Simulation summary

formula  space group  system  method  bond length H-Ga (at the defect) [Å]  net spin moment [μB]
MgO  Fm-3m  Ga on Mg's site next to interstitial H, charge 0, C3v symmetry  r2SCAN  1.460  0